Computed values

cubic RbCdF3 (space group Pm-3m) by HSE → calculated largest energy gap near the Fermi level 5.221 eV, calculated highest occupied to lowest unoccupied eigenvalue gap 5.221 eV
In4Al2PAs5 (space group Cm) by HSE → calculated VBM–CBM gap 1.2 eV
RuIr (space group Pmmn), (001) surface plane, 14.2 Å thin film by GGA-PBE → density of states N(E) averaged over approximately EF ± 0.2 eV 1.242 states/eV per atom
CuPt-ordered In2AsSb (space group R3m), (11-20) surface, 4.5 Å film by r²SCAN (remark: doubtful: it includes the strain energy of another functional's geometry) → E_surf 0.4 J m-2
Ge4SSe2Te (space group Pm), substitutional bismuth on the tellurium site, site fraction 1/4 by rev-vdW-DF2 → calculated largest energy gap near the Fermi level 0.368 eV, calculated highest occupied to lowest unoccupied eigenvalue gap 0.000 eV
K2PtCl6-type Rb2TiCl6, (111) surface plane, 5.9 Å thin film by SCAN → VBM depth below vacuum 7.1 eV
GeBi2Te4, neutral germanium on the bismuth site (site 1 of 2) in a sheet, 28-site supercell, all Δμ = 0 relative to the elemental phases by PET-OMat-S (machine-learned potential) → ΔEf 0.1 eV
1T-SnSe2 (space group P-3m1), 2D sheet, 4 ML by rev-vdW-DF2 → me* 0.32 m_0
TaW2 (space group P-3m1), (10-10) surface plane, 15.8 Å thin film by r²SCAN (remark: doubtful: it includes the strain energy of another functional's geometry) → E_surf 3.6 J m-2
NaLiPtH4 (space group I-4m2) by GGA-PBE (remark: doubtful) → birefringence (ne − no) -0.033
RbAu4In2 (space group I4/mcm), (101) surface plane, 12.1 Å thin film by PET-OMat-S (machine-learned potential) → E_surf 0.4 J m-2
Tl3AsSe3 (space group R3m) by GGA-PBE (remark: doubtful) → mean electronic dielectric constant ε∞ 10.39, n_avg (long-wavelength limit, mean over directions) 3.223; vs experiment: refractive index 3.15 (single crystal, at 3390 nm, light polarised perpendicular to [100])
Fe3Co (space group Cmmm), (010) surface plane, 4.0 Å thin film by GGA-PBE → E_surf 2.3 J m-2
TaMoN2 (space group P-3m1), (10-10) surface plane, 5.0 Å thin film by PBE+rVV10L (remark: doubtful: it includes the strain energy of another functional's geometry) → E_surf 2.2 J m-2
Si clathrate VIII, gallium at a substitutional site (site 2 of 4), site fraction 1/46 by DFT-LDA (remark: doubtful: it includes the strain energy of another functional's geometry) → ΔE_sub 1.3 eV
Co5Pd3N2 (space group I4/mmm) by PET-OMat-S (machine-learned potential) → bulk modulus K 187 GPa
Ge2Si2N4SO (space group Cm) by GGA-PBE → ρ_calc 3.748 g/cm^3, mean nearest-neighbour (NN) spacing 1.784 Å, lattice parameter a 5.625 Å, lattice parameter b 9.610 Å, c lattice constant 5.008 Å, lattice angle β of the conventional cell 91.06 degrees
SnSSe (space group Cm) by PBE+D3(BJ) → lattice parameter a 24.45 Å, lattice parameter b 3.753 Å, c lattice constant 6.492 Å
Pd5CdSe (space group P4/mmm), substitutional platinum on the palladium site (11-fold site), Pt doping level: 20% by BLYP → density of states N(E) averaged over approximately EF ± 0.4 eV 0.357 states/eV per atom
NaSc3HgSb3As (space group R3m) by GGA-PBE → atomic volume 32 Å^3/atom
ZrSnS4 (space group Imma) by GGA-PBE → atomic volume 24 Å^3/atom
HfZrTiN3 (space group Imm2), (010) surface plane, 8.9 Å thin film by SevenNet-l3i5 (machine-learned potential) → E_surf 1.4 J m-2
Fe2CoPd (space group Pmma) by optB88-vdW → net magnetization 1.9 μB/atom
Pb2OFCl (space group Cmme), (110) surface, 8.0 Å film by GGA-PBEsol → EA 3.1 eV